| Formula | Symmetry | System | Functional | Vacancy formation energy of the most electronegative element [eV] | ΔM_tot per vacancy [μ_B] |
|---|---|---|---|---|---|
| Ba₂LuBiO₆ | R-3 | neutral O vacancy defect (VO) | r2SCAN | 2.99 | 0.00 |
| La₃FeO₆ | Cmc2₁ | neutral O vacancy defect (VO) | r2SCAN | 4.88 | -2 |
| La₂LuFeO₆ | Cmc2₁ | neutral O vacancy defect (VO) | r2SCAN | 4.68 | -2 |
| Rb₂InAlH₄ | Pmma | neutral H vacancy defect (VH) | r2SCAN | 0.96 | 0.00 |